DFT results

Calculations on LaY3Au4 [R-3m] with r2SCAN yield a CIE L* of 74, a colour parameter a* of 3, a CIELAB b* of 1 and a chroma in the CIE L*a*b* colour space of 4.
With r2SCAN, we obtain for monoclinic Ag2Al2GeO6 [C2/m, monoclinic] a dE_g/dP of 21.8 meV/GPa, a calculated band gap volume deformation potential of -2.97 eV, a calculated aV (lowest direct gap) of -2.52 eV and a bulk modulus B of 136 GPa.